First-principles data

amorphous InGaZnO4 (a-InGaZnO4), In atom (with a share of the trapped electrons; neighbours O at 2.10, 2.12 and 2.15 Å; nearest metal Ga at 3.12 Å; 1.69 Å from the defect) at an O vacancy (charge 0; the missing O was bonded to 3 In and 1 Ga; nearest metals In at 1.7 Å, In at 2.2 Å, Ga at 2.2 Å, In at 2.3 Å and Ga at 3.5 Å)
functional: LAK on r2SCAN geometries
remark: such values missed their lab check, which had only other elements; a learned potential made the glass; it may ionize in a larger cell
indium-115 quadrupolar coupling C_Q: 159 MHz
η (EFG): 0.46

an isolated pair of neutral Sc and Hf atoms, lowest electronic state found, relative to the separate atoms
functional: scalar-relativistic ωB97M-V
remark: not checked against measurements
potential energy of interaction with the atoms 0.7 Å apart: 612.8 eV
potential energy of interaction with the atoms 0.8 Å apart: 362.2 eV
potential energy of interaction with the atoms 0.9 Å apart: 219.4 eV

GaAl7N8 in Cm, substitutional cobalt impurity at the gallium site (Co_Ga), ordered alloy
functional: r2SCAN with HSE06 band edges
remark: such peaks were too low in GaN; this method missed its lab check on levels
free-to-bound emission peak (radiative electron capture, initial q = 0): 2.22 eV

dissociative electron attachment to gas-phase RuOCl yielding Cl⁻ and RuO
functional: B2GP-PLYP-D3(BJ)//ωB97X-D3(BJ)
remark: not checked against measurements; a ground state's spin is unsure
thermochemical threshold at 0 K: 0.08 eV

Ir(PF3)2⁺ formation from gas-phase IrCl(PF3)2 (e⁻ + IrCl(PF3)2 → Ir(PF3)2⁺ + Cl + 2e⁻)
functional: B2GP-PLYP-D3(BJ)//ωB97X-D3(BJ)
remark: not checked against measurements
thermochemical threshold at 0 K: 12.05 eV

product complex for the gas-phase abstraction reaction IrF6 + H → IrF5 + HF, triplet state
functional: ωB97X-D3(BJ)
entropy with respect to the infinitely separated reactants (298 K, 1 bar): -68.1 J/(mol K)
sum of Hirshfeld charges on the atoms of the first reactant: -0.25 e
total spin population on the atoms of the first reactant: 2.00

gas-phase dissociative ionization e⁻ + GaMe3(NMe3) → GaMe2(NMe3)⁺ + CH3 + 2 e⁻
functional: ωB97M-V//ωB97X-D3(BJ)
remark: not checked against measurements
thermochemical threshold at 0 K: 8.06 eV

XeF2 on Ru(0001)-(1×1)-H with H in fcc hollow sites, non-dissociative adsorption, θ = 0.99 nm⁻²
functional: r2SCAN+rVV10
remark: at best metastable, as a reacted form is lower in r2SCAN+rVV10
shortest non-bonded adsorbate F to surface Ru distance: 3.25 Å
largest Xe-F bond length change upon adsorption: 0.014 Å

V_O-2H complex in a-In2O3, averaged over sites
functional: HISS
remark: a learned potential made the glass; not checked against measurements
reaction energy per H for filling the vacancy from H2 gas (negative = favorable), charge state 0 when empty and 0 when filled, Fermi level at the CBM: 0.39 eV
reaction energy per H for filling the vacancy from H2 gas (negative = favorable), charge state +2 when empty and 0 when filled, Fermi level at the CBM: 0.58 eV

SiO2 in P3121, α-quartz structure, uniaxial strain perpendicular to the (11-20) plane, in-plane lattice parameters fixed
functional: GGA-PBEsol
true tensile stress at 1.2% strain: 0.90 GPa
true tensile stress at 3% strain: 2.37 GPa
true tensile stress at 6% strain: 5.28 GPa
true tensile stress at 9% strain: 9.02 GPa
true tensile stress at 12% strain: 13.8 GPa
true tensile stress at 13.5% strain: 16.7 GPa

monoclinic ZrO2 in P21/c, interstitial N, charge +3, C1 symmetry, local vibrational mode: the 2nd highest of 3, mainly a stretch of O-N
functional: RPBE at r2SCAN's lattice
remark: its lab check passed, but had no case like this
harmonic frequency ω: 1155 1/cm

beta-Si3N4 (0001) surface, 6.0 NH2/nm² + 6.0 NH/nm², reaction N-MoF5* + NH3 → N-MoF4(NH2)* + HF (co-reactant's ligand exchange; following N-H* + MoF6 → N-MoF5* + HF; the grafted Mo is bonded to one N of the surface; one surface proton has also moved), surface cell area 1.50 nm²
functional: r2SCAN+rVV10
remark: this method missed its lab check on barriers; the saddle may be that of another motion
forward reaction barrier from the adsorbed state: 0.70 eV
saddle-point energy relative to the separated reactants: 0.16 eV
reverse barrier from the adsorbed products: 0.15 eV
max(E_j − E_i) over all states i and later states j of the reaction path, including the desorbed state: 1.18 eV

CHCHCHCHC_ad → CCHCHCHC_ad + H_ad on Al-terminated γ-TiAl (110)
functional: harmonic transition-state theory on optB88-vdW//rev-vdW-DF2
remark: the same calculation in rev-vdW-DF2 missed its lab check on barriers
base-10 logarithm of the forward reaction rate constant in s⁻¹ at 200 °C: 10.3
base-10 logarithm of the forward reaction rate constant in s⁻¹ at 300 °C: 10.8
base-10 logarithm of the forward reaction rate constant in s⁻¹ at 400 °C: 11.1
log10 of the reverse rate constant in s⁻¹ at 300 °C, per site at unit coverages: 5.2

unmodified molybdenum (110), ordered monolayer of the carboxylic acid C13H23F3O2 (R-COOH → RCOO* + ½ H2, R = 12,12,12-trifluorododecyl), molecules packed at 4.77 per nm², 1 to a cell
functional: rev-vdW-DF2
remark: not checked against measurements
bare-substrate work function: 4.83 eV

surface step Pt(CH3)* + O* → Pt(CH2)* + OH* on the (111) face of platinum
functional: harmonic transition-state theory on optB88-vdW//rev-vdW-DF2
remark: the same calculation in rev-vdW-DF2 missed its lab check on barriers
log10 of the forward rate constant in site⁻¹ s⁻¹ at 200 °C and unit coverages: -3.1
log10 of the forward rate constant in site⁻¹ s⁻¹ at 300 °C and unit coverages: -0.5
log10 of the forward rate constant in site⁻¹ s⁻¹ at 400 °C and unit coverages: 1.4
log10 of the reverse rate constant in s⁻¹ at 300 °C, per site at unit coverages: 1.2

non-crystalline HfO2 with 6.7 surface OH groups per square nanometer, reaction O-H* + HfI4 → O-HfI3* + HI at a full inhibitor layer of aniline (bound by aniline + OH* → C6H6N* + H2O; 4.2 per nm²), cell footprint 1.19 nm², gas pressure set to 10 Pa
functional: transition-state theory on rev-vdW-DF2//r2SCAN+rVV10
remark: not checked against measurements; a higher saddle may lie on the way; one patch of a glass that a learned potential made; other bonds change too; with estimated vibrations
log10(r_net / s⁻¹) per site at 150 °C, competing reactions neglected: -29.5
log10(r_net / s⁻¹) per site at 250 °C, competing reactions neglected: -24.3
log10(r_net / s⁻¹) per site at 350 °C, competing reactions neglected: -20.7

gaseous TeCl(OMe), name: chloro(methoxo)tellurium
functional: ωB97M-V//ωB97X-D3(BJ)
tellurium 5p content of the orbital vacated by vertical electron removal: 82 %
chlorine 3p content of the orbital vacated by vertical electron removal: 11 %
oxygen 2p content of the orbital vacated by vertical electron removal: 4 %
r_rms (ionized orbital, vertical ionization): 1.7 Å

reaction SiClI2* → SiClI* + I* on Ru/Si-terminated CsCl-type RuSi(110)
functional: RPBE//rev-vdW-DF2
energy barrier for the surface reaction from the adsorbed initial state: 0.45 eV

amorphous In-Ga-Zn oxide (In:Ga:Zn = 4:2:3), In atom (bonded to 6 O at 2.09 to 2.25 Å) (the lower in coupling of 2 such), defect-free, quenched sample 2
functional: LAK on r2SCAN geometries
remark: such values missed their lab check, which had only other elements; a learned potential made the glass
indium-115 quadrupolar coupling C_Q: 85 MHz

H_i defect in amorphous In-Ga-Zn oxide, cation ratio In:Ga:Zn = 1:4:1, N = 174 atoms, sample 7
functional: HSE
remark: a learned potential made the glass; not checked against measurements; the RPA puts such levels lower in energy
charge transition level ε(+1/-1) below the CBM using the lowest-energy site of each charge state (-1 state restricted to the hydride): -0.39 eV
(+1/-1) charge transition level below the conduction band minimum, between the most stable site of each charge state: -0.39 eV

Ir(111), with a quarter layer of O in fcc hollows (2×2), C atom (in C4H10AlO; bonded to H, O and 2 C) of reacted AlMe2(OiPr) (split into C4H10AlO (on Ir and O) and CH3 (on O)), coverage 0.98 per nm²
functional: RPBE ΔSCF on r2SCAN+rVV10 geometries
remark: its lab check passed, but had no case like this; other products may be lower
C 1s BE (vs. E_F, one-point calibration to experiment): 285.93 eV

Hf in P63/mmc, glide on (0001) with slip vector 1/3[1-100], in-plane biaxial strain of −2% (negative = compressive)
functional: r²SCAN
remark: not checked against measurements; this method probably overstates the magnetism
γ_usf with in-plane atomic positions held fixed and relaxation along the plane normal: 490 mJ/m²
fractional slip displacement at the energy maximum, relaxed only along the plane normal: 0.67
ideal shear strength (atoms relaxed only normal to the slip plane): 6.33 GPa
γ-surface energy at the full slip vector, atoms relaxed only perpendicular to the slip plane: 331 mJ/m²

free-standing h-BN monolayer with one NH3 molecule on it and a four-atom pore (one N and its three neighbours removed) whose 6 edge atoms are replaced by O, at the vdW adsorption minimum
functional: HSE06-D3(BJ) on r2SCAN+rVV10 geometries
theoretical band gap at Γ for a periodic sheet of 68 atoms: 5.53 eV

gaseous NiCl2(AsH3)
functional: r2SCAN-D4//PBE0-D3(BJ)
relative energy of the broken-symmetry singlet (triplet = 0): 30.0 kJ mol⁻¹